Simulation summary

Within mBEEF, Ga2SbS4 (I4/m) (+0.8% biaxial strain in the (001) plane) (remark: doubtful: a missing or small moment may come from starting with too little spin, or none) is found to have a DOS near E_F (about ±0.2 eV) of 0.720 states/eV per atom. CaNi₄SiP₂ (#123) was studied in DFT (r2SCAN), where its DOS near E_F (about ±0.2 eV) equals 0.571 states/eV per atom. Pb₄GeSn₃ (#35) (+3.6% strain applied along the [001] axis) was studied in DFT (PBEsol), where its DOS near E_F (about ±0.2 eV) equals 0.216 states/eV per atom, its E_strained − E_unstrained equals 3.989 meV per atom and its uniaxial stress (tension positive) equals 0.900 GPa. Within r2SCAN+D3(BJ)-ATM, TiRhCu (C2/c) is found to have a DOS near E_F (about ±0.2 eV) of 0.442 states/eV per atom. Within vdW-DF-cx, CaIrPd (#74) is found to have a DOS near E_F (about ±0.2 eV) of 0.567 states/eV per atom. Within DFT (PBEsol), CuIn₄Sb₄S (#160) is found to have a DOS near E_F (about ±0.2 eV) of 0.473 states/eV per atom. Within r2SCAN+SOC, Pt₅In (#189) (-1.6% isotropic strain within the (0001) plane) is found to have a DOS near E_F (about ±0.2 eV) of 0.836 states/eV per atom, an E_strained − E_unstrained of 7.980 meV per atom and an average in-plane stress (σ_xx + σ_yy)/2 (tensile > 0) of -5.291 GPa. TaWSe₃Te (#156) (+3% isotropic strain within the (0001) plane) was studied in rev-vdW-DF2, where its DOS near E_F (about ±0.2 eV) equals 0.503 states/eV per atom, its E_strained − E_unstrained equals 22.51 meV per atom and its average in-plane stress (σ_xx + σ_yy)/2 (tensile > 0) equals 5.143 GPa.